C₆H₈N₂OS [P2₁/c, monoclinic] by r2SCAN => band gap Eg neglecting spin-orbit coupling (r2SCAN) 3.51 eV